DFT results

| Crystal | Symmetry | System | Functional | Remark | Result |
|---|---|---|---|---|---|
| tetragonal TiNiSi2 | No. 123 | -3% biaxial strain in the (001) plane | PET-OMat-S (machine-learned potential) | - | E_strain 17.94 meV atom⁻¹; average in-plane stress (σxx + σyy)/2 (tensile > 0) -7.843 GPa |
| hexagonal Ba3SrNb2O9 | No. 194 | -1.5% biaxial strain in the (0001) plane | PET-OMat-S+D3(BJ) (machine-learned potential) | - | E_strain 4.140 meV atom⁻¹; average in-plane stress (σxx + σyy)/2 (tensile > 0) -2.689 GPa |
| tetragonal Ba2ZrTiO6 | No. 123 | -4.5% biaxial strain in the (001) plane, other dimensions held | DFT (PBE) | doubtful | E_strain 79.28 meV atom⁻¹ |
| trigonal PbGe2Te3 | No. 164 | +1% biaxial strain in the (0001) plane | DFT (PBEsol) | - | E_strain 1.411 meV atom⁻¹; average in-plane stress (σxx + σyy)/2 (tensile > 0) 0.803 GPa |
| trigonal HfZrS3Se | No. 156 | -1% uniaxial strain along [0001] | MACE-MPA-0+D3(BJ) (machine-learned potential) | - | E_strain 0.322 meV atom⁻¹; longitudinal stress in uniaxial tension (+) or compression (−) -0.502 GPa |
| orthorhombic TiNb | No. 65 | +2% biaxial strain in the (010) plane | PET-MAD-S 1.6 (machine-learned potential) | doubtful: it relaxed to a cell whose proportions differ from the given one's by over 8% | E_strain 3.377 meV atom⁻¹; average in-plane stress (σxx + σyy)/2 (tensile > 0) 1.652 GPa |
| orthorhombic Fe2Co3PdNi2 | No. 25 | +1.2% shear strain between [001] and [010] | EAM (force field) | - | E_strain 0.508 meV atom⁻¹; tangential stress 1.157 GPa |
| CdI2 | - | isolated sheet, +0.8% biaxial strain in its plane | PBE+D3 | - | E_strain 0.775 meV atom⁻¹; mean in-plane 2D stress (positive = tensile) 0.298 N/m |